Computed values

## Bi2Si3O9 (space group P63/m), tungsten replacing silicon (W_Si), 1/6 substitution
r2SCAN results
remark: doubtful: two programs disagree under PBEsol
maximum atom-resolved spin moment: 0.928 μ_B

## NiCO5 (space group P1), neutral oxygen self-interstitial (O_i), 35 atoms per supercell
LDA+U results
maximum atom-resolved spin moment: 1.674 μ_B